Si(100)-2×1 fully terminated by H–Si–Si–H dimers, reaction Si-H* + TaCl5 → Si-TaCl4* + HCl (ligand exchange on a hydrogen-ended surface), 1.18 nm² supercell | rev-vdW-DF2//r2SCAN+rVV10 (remark: not checked against measurements) | adsorption energy before reaction (negative if bound) -0.78 eV | reaction energy (from the separated reactants to the separated products) 0.48 eV | reaction energy (from the separated reactants to the adsorbed products, before desorption) 0.33 eV | desorption energy of the gaseous product 0.15 eV
SiH$_{3}$CH$_{3}$(ads) → SiH$_{2}$CH$_{3}$(ads) + H(ads) on Si-terminated RhSi(011) (MnP type, axes b < a < c) | rev-vdW-DF2 (remark: not checked against measurements) | reaction energy (each species adsorbed separately) -1.06 eV
HfCl4 adsorbed on 4H-SiC(000-1), with one H on each top C atom, coverage 1.02 per nm², intact | CCSD(T)-corrected RPA+rSE//r2SCAN+rVV10 (remark: not checked against measurements; the cluster correction is less sure than usual) | adsorption energy (negative if bound) -0.36 eV
a-InGaZnO$_{4}$ (cooling rate 270 K/ps), O atom (bonded to 3 Ga and 1 Zn; 3.10 Å from the defect) at interstitial H (charge -1; as a hydroxyl; nearest metals Zn at 2.5 Å, Ga at 2.8 Å, In at 2.9 Å, Zn at 3.0 Å and Ga at 3.1 Å) | r2SCAN (remark: such values missed their lab check; a learned potential made the glass; metals trap two of the electrons, and in HSE06 such forms are almost never as stable as charge +1; includes a lasting rearrangement of the glass) | quadrupole coupling C_Q of ¹⁷O 3.46 MHz | field-gradient asymmetry η 0.51